Computed values

Q: What does DFT (r2SCAN) give for low-density a-InGaZnO4 (4.75 g/cm³) with interstitial O (at a site where it rests at charge 0 as a peroxide ion, with O bonded to Zn at 1.96 Å, Ga at 2.13 Å, and O bonded to Zn at 2.02 Å, In at 2.16 Å) (remark: a learned potential made the glass; not checked against measurements, and a related check on crystals missed; a single hole may be bound too weakly; one site in one model)?
A: The acceptor level (0/-1) below Ec is 1.12 eV, the double acceptor level (-1/-2) below Ec is 0.51 eV, the acceptor level (0/-1) above Ev is 0.46 eV and the double acceptor level (-1/-2) above Ev is 1.08 eV.

Task: estimate the rev-vdW-DF2 result for the reaction BCl3* → BCl2* + Cl* on Mo(321) (remark: a reactant or product has no intact minimum).
Answer: length of the breaking Cl-B bond in the transition state 2.10 Å, TS imaginary mode frequency with a frozen slab (absolute value) 137 cm-1, net adsorbate charge at the transition state from Bader analysis -0.94 e and ZPE correction to Ea,fwd -0.02 eV

Task: estimate the DFT-PBEsol result for the band of the O-H stretch of OH bonded to Si (one mode per cell) at the reacting site after the step Mo(CO)6 → Mo(CO)5* + CO on α-cristobalite SiO2(101) with 4.9 single silanols per nm² (1.6 nm² cell) (remark: not checked against measurements; the product may have lower forms; rough, from few k-points).
Answer: infrared band strength per cell, summed over the two in-plane axes 22 km/mol

Task: estimate the transition-state theory on r2SCAN+rVV10 result for (cyclopentadienyl)tris(dimethylamido)hafnium adsorbed on bare Cu(111) (0.88 nm² cell) (remark: crowded by its periodic images).
Answer: Arrhenius activation energy Ea,des for desorption of the intact molecule, T = 250 °C 1.30 eV, log10 of the pre-exponential factor for molecular desorption in s⁻¹ at 250 °C 21.4, log10(k_des/s⁻¹) for molecular desorption at 150 °C 5.9, log10(k_des/s⁻¹) for molecular desorption at 250 °C 8.9, log10(k_des/s⁻¹) for molecular desorption at 350 °C 10.8 and log10(k_des/s⁻¹) for molecular desorption at 450 °C 12.3

Q: What does r2SCAN+rVV10 give for a free-standing HfO2 slab (parent phase: monoclinic P21/c, orientation: (001), cation layers: 6) (pristine surfaces, ε_biaxial = -1.5%) (remark: not checked against measurements)?
A: The mean interplanar spacing of cation planes 1 and 2 over both film surfaces, indexed from each surface inwards is 2.666 Å, the mean interplanar spacing of cation planes 2 and 3 over both film surfaces, indexed from each surface inwards is 2.659 Å and the mean interplanar spacing of cation planes 3 and 4 over both film surfaces, indexed from each surface inwards is 2.654 Å.

Task: estimate the transition-state theory on HSE06-D3(BJ)//r2SCAN+rVV10 with a CCSD(T) cluster correction result for the etch step (*Si)GeBr3 → *SiBr + GeBr2(g) (GeBr2 leaving) on Si(111) terminated with one H per outermost Si atom (simulation cell with a 1.15 nm² cross-section parallel to the surface) (remark: r2SCAN+rVV10 missed its lab check on barriers).
Answer: log10 of the rate constant for crossing the barrier (in s⁻¹) at 25 °C -8.0, log10 of the rate constant for crossing the barrier (in s⁻¹) at 250 °C 1.0 and log10 of the rate constant for crossing the barrier (in s⁻¹) at 600 °C 5.7

Task: estimate the ωB97X-D3(BJ) result for gaseous HfF2⁻ (doublet, anion of: hafnium difluoride).
Answer: Hirshfeld charge q(Hf) -0.25 e, Hirshfeld charge on each F atom -0.38 e, Hirshfeld spin population ρ_spin(Hf) 0.99 and Hirshfeld spin population on each F atom 0.00

Q: What does RPBE//rev-vdW-DF2 give for the reaction CCHCCO* → CCHC* + CO* on Ru(10-11) (remark: not checked against measurements)?
A: The ΔEr (each adsorbed species calculated separately) is -0.62 eV.

Q: What does PBEsol (partly with r2SCAN force constants) + T-matrix and Boltzmann transport give for Fe on C's site in 4H-SiC (P63mc) (4H polytype, quasi-cubic (k) C site, charge +2, 2 unpaired electrons, Fe relaxed off the site, no free-carrier scattering, 1e20 defects/cm³, averaged over directions) (remark: the same calculation in r2SCAN missed its lab check on dopants that give free carriers; the defect's scattering is probably a little low; leaves out scattering by the defect's spin or reorientation; may not be converged in the phonon mesh; from a small supercell, whose images affect the defect strongly; rough, as it relaxed to another structure than r2SCAN's; that move may be an artifact of one k-point; sensitive to a small gap between the defect's levels)?
A: The lattice thermal conductivity at 300 K with a boundary scattering length of 20 nm is 20.3 W m-1 K-1, the lattice thermal conductivity at 300 K with a boundary scattering length of 100 nm is 35.6 W m-1 K-1 and the lattice thermal conductivity at 300 K with a boundary scattering length of 1000 nm is 53.6 W m-1 K-1.

Q: What does RPBE//r2SCAN+rVV10 give for the reaction N-SiH2I* + H → N-SiHI* + H2 (hydrogen abstraction by a radical; following N-H* + SiH2I2 → N-SiH2I* + HI; the grafted Si is bonded to one NH of the surface) on NH2/NH-terminated β-Si3N4(0001) (6.0 and 6.0 nm⁻², respectively) (calculated in a cell of 1.50 square nanometers) (remark: not checked against measurements; no other adsorption site was searched)?
A: The ΔE_ads of the pre-reaction complex (negative when bound) is 0.11 eV.

Task: estimate the vdW-DF2 result for AsH3/Ir(111), clean surface (coverage 0.98 per nm², reacted: split into As (on Ir) and 3 × H (on Ir), 3 As-H bonds opened) (remark: the same calculation in r2SCAN+rVV10 missed its lab check; other products may be lower).
Answer: adsorption energy of the reacted state relative to the gas-phase molecule (negative if exothermic) -2.56 eV

Task: estimate the DD-RSH-CAM result for Ca on Ga's site in wurtzite GaN (P63mc) (remark: a lower state may be missing; this method missed its lab check on levels).
Answer: zero-phonon line for electron capture in charge state 0 2.77 eV, Franck–Condon shift for electron capture at charge 0 0.66 eV, ⟨ħω⟩ (e⁻ capture, initial q = 0) 56 meV, Huang–Rhys factor (lower bound) for electron capture in the 0 charge state 11.8, classical barrier for nonradiative electron capture in the 0 charge state 1.69 eV and peak photon energy emitted if electron capture by the 0 charge state is radiative 2.11 eV

Q: What does DFT-PBEsol give for randomly placed Al atoms on Ti sites in Ti (P63/mmc) (6.2 per 100 lattice sites)?
A: The shortest Al–Al distance is 2.78 Å, the minimum interatomic distance r_min for Al-Ti pairs is 2.78 Å and the shortest Ti–Ti distance is 2.76 Å.

Q: What does rev-vdW-DF2 give for the reaction Rh(acac)(CO)2* → Rh(CO)2* + acac* on Rh(111) precovered with 10.2 Si per nm² (1.57 nm² cell, acac: acetylacetonate)?
A: The length of the breaking Rh-O bond in the transition state is 2.76 Å, the TS imaginary mode frequency with a frozen slab (absolute value) is 78 cm-1, the net adsorbate charge at the transition state from Bader analysis is -1.25 e and the ZPE correction to Ea,fwd is -0.02 eV.